Calculated properties

[r²SCAN+rVV10] zero-bias junction of w-AlN(0001) with Si-terminated NiSi2(001) on both sides, 8 cation layers in the film, NiSi2 (CaF2 prototype) strained to the film's in-plane lattice, sharp-interface monodomain model (remark: not checked against measurements; an electrode reconstructed): out-of-plane electric field in the film (negative when opposite to the polarization) = 4.3 MV/cm
[PBEsol on r²SCAN+rVV10 geometries] a shorted capacitor of wurtzite AlN (0001) between Ti-ended TiB2(0001) electrodes, 8 cation planes thick, AlB2-type TiB2 strained to fit the film, abrupt single-domain model (remark: not checked against measurements): out-of-plane electric field in the film (negative when opposite to the polarization) = 10.7 MV/cm